In2Ga3Al3P8 in #6, point defect Zn_In (site 1 of 2), 1 out of 4 / r2SCAN+SOC (remark: doubtful: it includes the strain energy of another functional's geometry) / ΔE_sub: 0.69 eV
Ta3Al2C in #213, point defect B_C, 1 out of 4 / SCAN+rVV10 / ΔE_sub: 0.56 eV
hexagonal WSi2 in P6222, Au substituting for Si, 1 in 18 / GGA-PBEsol / ΔE_sub: 1.39 eV
Ba2Pt6GeAs in R-3m, P substituting for As, 1 in 4 / PET-OMAD-S (machine-learned potential) / ΔE_sub: -1.01 eV